Calculated properties

* LaRh₂IrB [P4/mmm]: r²SCAN reflectivity at 450 nm 50 %, reflectivity at 550 nm 50 %, reflectivity at 633 nm 51 %, reflectivity at 650 nm 51 %
* Cu₂Au₆Zn [P4₂/mnm]: r²SCAN reflectivity at 450 nm 46 %, reflectivity at 550 nm 64 %, reflectivity at 633 nm 82 %, reflectivity at 650 nm 85 %
* NaNi(CO₃)₂ [R3̄]: r²SCAN+U reflectivity at 450 nm 8 %, reflectivity at 550 nm 5 %, reflectivity at 633 nm 6 %, reflectivity at 650 nm 6 %
* Sr₂PtZn₄Ga₃ [P4̄m2]: r²SCAN reflectivity at 450 nm 55 %, reflectivity at 550 nm 65 %, reflectivity at 633 nm 61 %, reflectivity at 650 nm 61 %
* Ca₂LaNi₄Al₂ [C2/m]: r²SCAN reflectivity at 450 nm 55 %, reflectivity at 550 nm 55 %, reflectivity at 633 nm 57 %, reflectivity at 650 nm 58 %
* orthorhombic FeB₄: r²SCAN reflectivity at 450 nm 43 %, reflectivity at 550 nm 37 %, reflectivity at 633 nm 30 %, reflectivity at 650 nm 29 %
* Cr₃Rh [Pm3̄n]: r²SCAN reflectivity at 450 nm 58 %, reflectivity at 550 nm 58 %, reflectivity at 633 nm 57 %, reflectivity at 650 nm 57 %
* RhPt₃B [Immm]: r²SCAN reflectivity at 450 nm 52 %, reflectivity at 550 nm 60 %, reflectivity at 633 nm 66 %, reflectivity at 650 nm 68 %
* Mg₂BiN [R3̄m]: r²SCAN reflectivity at 450 nm 42 %, reflectivity at 550 nm 23 %, reflectivity at 633 nm 58 %, reflectivity at 650 nm 61 %
* Zr₃PbO [Cmcm]: r²SCAN reflectivity at 450 nm 46 %, reflectivity at 550 nm 51 %, reflectivity at 633 nm 51 %, reflectivity at 650 nm 51 %
* Y₅MgRh₄ [P4/mmm]: r²SCAN reflectivity at 450 nm 39 %, reflectivity at 550 nm 41 %, reflectivity at 633 nm 52 %, reflectivity at 650 nm 54 %
* La2NiPd3Ga4 [P-4m2]: r²SCAN reflectivity at 450 nm 49 %, reflectivity at 550 nm 56 %, reflectivity at 633 nm 63 %, reflectivity at 650 nm 63 %
* ScOsGe [P6̄2m]: r²SCAN reflectivity at 450 nm 48 %, reflectivity at 550 nm 49 %, reflectivity at 633 nm 53 %, reflectivity at 650 nm 52 %
* Sc₄SnBiTe₂ [P2/m]: r²SCAN+rVV10 reflectivity at 450 nm 38 %, reflectivity at 550 nm 40 %, reflectivity at 633 nm 42 %, reflectivity at 650 nm 42 %
* LaFe₂Al₂B [P4/mmm]: r²SCAN reflectivity at 450 nm 44 %, reflectivity at 550 nm 46 %, reflectivity at 633 nm 45 %, reflectivity at 650 nm 45 %
* LaNiGe₃ [Cmmm]: r²SCAN reflectivity at 450 nm 43 %, reflectivity at 550 nm 52 %, reflectivity at 633 nm 54 %, reflectivity at 650 nm 54 %
* Fe₄Pt₅Al [P4/mmm]: r²SCAN reflectivity at 450 nm 54 %, reflectivity at 550 nm 58 %, reflectivity at 633 nm 57 %, reflectivity at 650 nm 57 %
* ScPdSn [P6̄2m]: r²SCAN reflectivity at 450 nm 43 %, reflectivity at 550 nm 49 %, reflectivity at 633 nm 49 %, reflectivity at 650 nm 49 %
* La₂AuZn₇ [P4̄m2]: r²SCAN reflectivity at 450 nm 58 %, reflectivity at 550 nm 57 %, reflectivity at 633 nm 67 %, reflectivity at 650 nm 68 %
* Ca2Cu2As3 [Cmcm]: r²SCAN reflectivity at 450 nm 38 %, reflectivity at 550 nm 31 %, reflectivity at 633 nm 24 %, reflectivity at 650 nm 23 %
* LaRhZnIn₃ [Pmma]: r²SCAN reflectivity at 450 nm 51 %, reflectivity at 550 nm 60 %, reflectivity at 633 nm 60 %, reflectivity at 650 nm 59 %
* Ti₃CrMn₄ [P4/mmm]: r²SCAN reflectivity at 450 nm 46 %, reflectivity at 550 nm 44 %, reflectivity at 633 nm 47 %, reflectivity at 650 nm 49 %
* Y₃Zr₂Zn₃ [Immm]: r²SCAN reflectivity at 450 nm 52 %, reflectivity at 550 nm 52 %, reflectivity at 633 nm 52 %, reflectivity at 650 nm 51 %
* Au3In3Sb [R-3]: r²SCAN reflectivity at 450 nm 76 %, reflectivity at 550 nm 76 %, reflectivity at 633 nm 78 %, reflectivity at 650 nm 78 %